Crystal	Case	Functional	Remark	Lower bound on log₁₀(r_TiN,ox/r_SiO<sub>2</sub>) for oxidized TiN at 150 °C	Lower bound on log₁₀(r_TiN,ox/r_SiO<sub>2</sub>) for oxidized TiN at 250 °C	Upper estimate of the log10 relative uptake rate, surface-oxidized TiN versus SiO<sub>2</sub>, at 150 °C	Upper estimate of the log10 relative uptake rate, surface-oxidized TiN versus SiO<sub>2</sub>, at 250 °C
TiN(111), with a full layer of O in the places of the next N, and H on one O in three versus amorphous SiO2 with 4.1 OH per nm²	initial uptake of bis(cyclopentadienyl)dihydridomolybdenum with no inhibitor, precursor at 10 Pa	transition-state theory on rev-vdW-DF2//r2SCAN+rVV10 (no better than guessing on published processes)	this method missed its lab check on sticking probabilities; first steps on ideal surfaces, not a film's selectivity; one patch of a glass that a learned potential made; the limits are for a further step that takes 1 s or no time; the slab has a lower form; this approach missed its lab check on selectivity; uptake on SiO2 may be too high; uptake on oxidised TiN is rough	-5.6	-4.6	-2.6	-2.2